ScY4S4 in I4/m, tetragonal, (110) surface plane, film 11.9 angstroms in thickness by TASK => N(E) within ~0.2 eV of E_F 0.608 states/eV per atom
Au3Ag4 in Immm, (010) surface, 10.2 Å film by DFT (PBEsol) => N(E) within ~0.2 eV of E_F 0.295 states/eV per atom